Formula; Space group; Case; Method; Cl height above the topmost atom of the film [Å]; Shortest Cl–Si adsorbate–substrate distance [Å]
Si2 Ti1; Fddd; freestanding 0.87 nm (111) film, axes labelled so that a is shortest and c longest, 14-layer slab, both surfaces Si-terminated, cut plane 0.28 Å above the next Si layer, 4.4 Cl atoms/nm² in an ordered overlayer on the upper surface; DFT-r2SCAN; 1.99; 2.07